First-principles data

When an O dangling bond (backed by one Si) with added F near the interface of SiO2 on Si(001) (model 3) (5.4 Å into the amorphous SiO2 from interface 1) is calculated with r2SCAN (remark: one site in one model; one charge is only metastable; a lower structure may be missing; the passivant doesn't stay bonded at the defect; the defect moves or rebonds away from this site; the same calculation in HSE06 missed its lab check), the 0/-1 trap level above the silicon valence band edge is -0.98 eV and the -1/-2 trap level above the silicon valence band edge is 1.17 eV.

We ran TASK on an O vacancy near the interface of HfO2/SiO2 on Si(001) (model 2) (1.1 Å into the amorphous HfO2 from interface 3, the second interface of SiO2 with HfO2, at a site bonded to 2 Hf + 1 Si) (remark: one site in one model; one charge is only metastable; the same calculation in HSE06 missed its lab check) and found that its +1/0 trap level above the silicon valence band edge is -0.79 eV.